First-principles data

Crystal & Space group & System & Theory & Remark & Defect formation enthalpy ΔH$_f$ [eV] \\
\hline
Ti2CN & Pmmn & neutral H interstitial, 32-atom cell, from the pure elements & r2SCAN+rVV10 & doubtful: it includes the strain energy of another functional's geometry & 1.52 \\
Ga$_4$Al$_3$As$_7$ & R3m, rhombohedral & neutral Ga on the As site (site 6 of 7), 56-atom cell, from the pure elements & r²SCAN & doubtful & 3.09 \\
zinc-blende aluminum nitride & - & neutral N vacancy, 32-atom cell, Al-rich & GGA-PBE & - & 2.96 \\
ZrOSe & P4/nmm, tetragonal & neutral Zr vacancy, 24-atom cell, from the pure elements & r²SCAN & - & 9.07 \\
LiCl (lithium chloride) & Immm, orthorhombic & neutral Cl self-interstitial, under +1.5% of biaxial strain in the (110) plane, 54-atom cell, Cl-rich & MS2 & doubtful: it includes the strain energy of another functional's geometry & 2.77 \\
alpha-tin & - & neutral interstitial Cu, 32-atom cell, from the pure elements & PET-MAD-S 1.6 (machine-learned potential) & - & 1.24 \\
W3MoSe8 & P-6m2 & neutral Se vacancy (site 1 of 4), 36-atom cell, from the pure elements & vdW-DF-cx & doubtful: it includes the strain energy of another functional's geometry & 3.05 \\
ordered W$_{0.5}$Mo$_{0.5}$STe & P$\bar{6}$m2, hexagonal & neutral Mo on the W site, 24-atom cell, from the pure elements & SevenNet-0 (machine-learned potential) & doubtful: it includes the strain energy of another functional's geometry & -0.19 \\
ordered Mg$_{0.25}$Zn$_{0.75}$O & Pm$\bar{3}$m, cubic & neutral Zn vacancy, 32-atom cell, from the pure elements & MACE-MPA-0 (machine-learned potential) & - & 2.80 \\
ordered Hf$_{0.5}$Ti$_{0.5}$Se$_2$ & P$\bar{3}$m1, trigonal & neutral Hf vacancy, 24-atom cell, from the pure elements & rev-vdW-DF2 & - & 6.58 \\
ZrSnTe$_4$ & P2/m, monoclinic & neutral Sn on the Te site (next to 2 Sn and 1 Zr), 24-atom cell, from the pure elements & r²SCAN & doubtful: it includes the strain energy of another functional's geometry & 0.66 \\
trigonal ScVS2Se2 & P3m1, no. 156 & neutral antisite S on the Se sublattice (next to 3 Sc), 24-atom host supercell, chemical potentials taken from the elemental phases & r2SCAN+rVV10 & doubtful: it includes the strain energy of another functional's geometry & -0.02 \\
Mg4SSe3 & R3m & neutral S vacancy, 32-atom cell, from the pure elements & LDA & - & 4.50 \\
In2GaAlN4 & Pm & neutral H interstitial, 32-atom cell, from the pure elements & r2SCAN+D4 & doubtful: it includes the strain energy of another functional's geometry & 1.53 \\
Hf3ZrO8 & Amm2 & neutral O vacancy (site 1 of 6), 24-atom cell, from the pure elements & LAK & doubtful: it includes the strain energy of another functional's geometry & 6.61 \\
InGa$_5$P$_6$ & P3m1, trigonal & neutral In on the P site (site 5 of 6), 36-atom cell, from the pure elements & PET-OMat-S+D3(BJ) (machine-learned potential) & - & 2.91 \\
InAl$_2$Sb$_3$ & P3m1, trigonal & neutral In on the Sb site (next to 3 Al and 1 In), 24-atom cell, from the pure elements & MACE-MPA-0 (machine-learned potential) & - & 1.20 \\
cubic Laves phase ScAl$_2$ & - & neutral Al vacancy, 24-atom cell, Sc-rich & r²SCAN & - & 1.29 \\
monoclinic TiZnTe4 & P2/m, no. 10 & neutral missing Te atom (4-fold site), 24-atom host supercell, chemical potentials taken from the elemental phases & GGA-PBE & doubtful: it includes the strain energy of another functional's geometry & 0.81 \\
ordered Zr$_{0.5}$Ti$_{0.5}$O$_2$ & Pnc2, orthorhombic & neutral Ti on the Zr site, 24-atom cell, from the pure elements & LDA & doubtful: it includes the strain energy of another functional's geometry & 1.52 \\
In3Ga5As8 & Amm2 & neutral Ga vacancy (site 1 of 3), 32-atom cell, from the pure elements & GGA-PBEsol & doubtful: it includes the strain energy of another functional's geometry & 2.74 \\
Ta2AsP & Imm2 & neutral As vacancy, 36-atom cell, from the pure elements & r²SCAN & - & 4.10 \\
ordered Si$_{0.5}$Ge$_{2.5}$N$_4$ & Pm, monoclinic & neutral Ge vacancy (site 4 of 5), 42-atom cell, from the pure elements & MACE-MPA-0 (machine-learned potential) & - & 8.39 \\
MgInAlO4 & R3m & neutral Mg-on-Al antisite, 28-atom cell, from the pure elements & MACE-MPA-0 (machine-learned potential) & - & 1.54 \\
Ga$_2$NAs & Cm, monoclinic & neutral As vacancy (site 1 of 4), 32-atom cell, from the pure elements & r²SCAN & - & 2.22 \\
ordered Ga$_{0.75}$Al$_{0.25}$As & Amm2, orthorhombic & neutral As self-interstitial, 32-atom cell, from the pure elements & SevenNet-0 (machine-learned potential) & - & 2.19 \\
calcite CaCO3 & R-3c & neutral Ca vacancy, 40-atom cell, from the pure elements & GGA-PBE & doubtful: it includes the strain energy of another functional's geometry & 9.79 \\
PdZnAl4 & I222 & neutral Pd-on-Zn antisite, under -1.2% of biaxial strain in the (100) plane, 24-atom cell, from the pure elements & MACE-MPA-0 (machine-learned potential) & - & -1.45 \\
YSc$_2$In$_2$N$_5$ & R3m, rhombohedral & neutral N vacancy (next to 3 In and 3 Sc), 30-atom cell, from the pure elements & GGA-PBEsol & doubtful: it includes the strain energy of another functional's geometry & 2.04 \\
ordered Ti$_{0.25}$Zr$_{0.75}$S$_{0.25}$Se$_{1.75}$ & P3m1, trigonal & neutral Se vacancy (site 1 of 7), 36-atom cell, from the pure elements & PET-MAD-S 1.6 (machine-learned potential) & doubtful: it includes the strain energy of another functional's geometry & 2.80 \\
TiTaNbC$_3$ & I4mm, tetragonal & neutral Ti on the Ta site, 30-atom cell, from the pure elements & PET-OMAD-S (machine-learned potential) & - & -0.57 \\
Al$_2$S$_3$ (aluminum sulfide) & Cc, monoclinic & neutral interstitial Cu, 30-atom cell, S-rich & GGA-PBE & - & 1.91 \\